Computed values

## BaSrTi2O6 (BST 50/50) (space group P4/mmm, No. 123), 2/2 superlattice
DFT (r2SCAN) results
density: 5.588 g/cc
⟨dNN⟩: 2.131 angstrom
cell length a: 3.956 angstrom
c lattice constant: 15.83 angstrom
mean Ba–neighbor distance (12 nearest neighbors): 2.821 angstrom
mean Sr–neighbor distance (12 nearest neighbors): 2.774 angstrom

## SnBiSbTe4, sheet, bilayer, 180° twist, Te on top of Te
rVV10 results
adhesion energy between the two layers: 0.236 J m⁻²